Calculated properties

## RbIrSe<sub>2</sub> (space group No. 160)
GGA-PBEsol results
average electron effective mass: 0.33 m_e

## SrCaS<sub>4</sub> (space group No. 13)
SCAN+rVV10 results
average electron effective mass: 0.66 m_e

## YCuSTe (space group No. 166)
LDA results
average electron effective mass: 0.47 m_e

## K<sub>2</sub>NiCl<sub>4</sub> (space group No. 123)
r²SCAN results
remark: doubtful
average electron effective mass: 1.49 m_e

## KAlH<sub>2</sub> (space group No. 63)
r²SCAN results
average electron effective mass: 0.28 m_e

## Al<sub>5</sub>P<sub>3</sub>O<sub>3</sub> (space group No. 25)
GGA-PBEsol results
average electron effective mass: 0.35 m_e

## Sr<sub>2</sub>BiNbO<sub>6</sub> (space group No. 148)
HLE17 results
average electron effective mass: 0.66 m_e

## Rb<sub>2</sub>AuCl (space group No. 166)
LDA results
average electron effective mass: 0.39 m_e